{"formula": "Zr3In2Al", "sg": "P4/mmm, No. 123", "xc": "r2SCAN", "density of states within about 0.2 eV of the Fermi level [states/eV per atom]": 0.623}
{"formula": "HfTiAsP", "sg": "P-3m1", "case": "(11-20) surface, 7.2 Å film", "xc": "PBEsol", "mean distance to the nearest neighbour [Å]": 2.446, "distance between the film's outermost nuclei [Å]": 5.952, "shortest distance between two atoms [Å]": 2.331}
{"formula": "CaO2", "sg": "Immm, No. 71", "case": "(001) face, 9.1 Å thick layer", "xc": "PBEsol", "electron affinity [eV]": 2.06}
{"formula": "YOs2Si2", "sg": "I4/mmm", "case": "neutral Os-on-Si antisite, 25-atom cell", "xc": "HSE06", "density of states within about 0.4 eV of the Fermi level [states/eV per atom]": 0.409}
{"formula": "Pd5CuIn4", "sg": "P4/mmm", "case": "(110) surface, 6.8 Å film", "xc": "HSE06", "remark": "doubtful", "density of states within about 0.2 eV of the Fermi level [states/eV per atom]": 0.308}
{"formula": "MoNi3", "sg": "P63/mmc", "case": "(10-10) surface, 8.7 Å film", "xc": "SevenNet-l3i5 (machine-learned potential)", "surface energy [J/m2]": 2.29}
{"formula": "MnHgTe2", "sg": "R-3m, No. 166", "case": "(11-20) face, 3.8 Å thick layer", "xc": "PBEsol+DMFT", "largest lasting moment of a d shell in the paramagnet [μB]": 4.299, "largest instantaneous moment of a d shell [μB]": 4.354}
{"formula": "Cu3Ge", "sg": "P63/mmc", "xc": "r2SCAN", "formation energy [eV/atom]": 0.02}
{"formula": "CaLaCo4P4", "sg": "P4/mmm, No. 123", "case": "(101) face, 3.5 Å thick layer", "xc": "vdW-DF-C09", "net magnetic moment [μB/atom]": 0.21}
{"formula": "Sr4PbS5", "sg": "I4/mmm", "case": "(100) surface, 6.3 Å film", "xc": "HSE06", "electron affinity [eV]": 3.40}
{"formula": "Sn2GeSi", "sg": "P21/m", "case": "(010) surface, 8.6 Å film, hydrogen-capped", "xc": "r2SCAN", "electron affinity [eV]": 3.44}
{"formula": "Hf2Zr7", "sg": "P-62m, No. 189", "xc": "rVV10", "density of states within about 0.4 eV of the Fermi level [states/eV per atom]": 1.164}
{"formula": "GaAl6P4As3", "sg": "R3m, No. 160", "case": "neutral Ga antisite on the P site (Ga_P) (site 4 of 4), 42-atom supercell, referenced to the pure elements", "xc": "SOGGA", "remark": "doubtful: it includes the strain energy of another functional's geometry", "formation energy [eV]": 3.37}
{"formula": "4H(a)-TaSe2", "case": "2D sheet, 2-layer slab", "xc": "r2SCAN+D3(BJ)", "cleavage energy [J/m2]": 0.47}
{"formula": "CuO", "sg": "P4_2/mmc, No. 131", "case": "Pb replacing Cu (Pb_Cu), 25% Pb doping", "xc": "LDA", "density of states within about 0.4 eV of the Fermi level [states/eV per atom]": 0.460}
{"formula": "Sr4PbSe5", "sg": "I4/m, No. 87", "xc": "BEEF-vdW", "hole mass (harmonic mean over directions) [m_e]": 0.404}
{"formula": "Ba2HfS2Se2", "sg": "I4/mmm, No. 139", "case": "(100) face, 12.3 Å thick layer", "xc": "r2SCAN", "surface energy [J/m2]": 0.58}
{"formula": "K2NiBr5", "sg": "P4/mmm, No. 123", "case": "Cl replacing Br (Cl_Br) (5-fold site), substitution level 1/20", "xc": "PBEsol+DMFT", "remark": "doubtful: the result may owe much to the strain of another method's geometry", "largest lasting moment of a d shell in the paramagnet [μB]": 1.353, "largest instantaneous moment of a d shell [μB]": 1.636}
{"formula": "BaZnO2", "sg": "Pna2_1, No. 33", "case": "(100) face, 15.8 Å thick layer", "xc": "LDA", "electron affinity [eV]": 1.30}
{"formula": "Ni2AuZn", "case": "(100) film, about 8 Å thick (on the ordered crystal's own axes), with Pt for the outermost Au", "xc": "HSE12s", "net magnetic moment [μB/atom]": 0.49}
{"formula": "PtCuZn3", "sg": "C2/c, No. 15", "case": "(001) face, 4.3 Å thick layer", "xc": "PBEsol", "computed band gap [eV]": 0.00}
{"formula": "SnHf2MoS8", "sg": "C2/m, No. 12", "case": "neutral S vacancy (V_S) (next to 2 Hf and 1 Mo), 24-atom supercell", "xc": "HSE06", "density of states within about 0.4 eV of the Fermi level [states/eV per atom]": 0.250}
{"formula": "VMo4Ge3", "sg": "I4/mcm, No. 140", "case": "(101) face, 6.5 Å thick layer", "xc": "r2SCAN", "density of states within about 0.2 eV of the Fermi level [states/eV per atom]": 0.642}
{"formula": "scheelite-type BaMoO4", "sg": "I4_1/a, No. 88", "case": "(001) face, 6.3 Å thick layer", "experiment": "bulk BaMoO4 (scheelite, I41/a): optical gap = 4.47 eV (powder, ball-milled 30 min at 850 rpm, crystallite size 27 nm, UV-Vis absorption)", "xc": "v2-sregTM", "computed smallest direct gap [eV]": 4.279}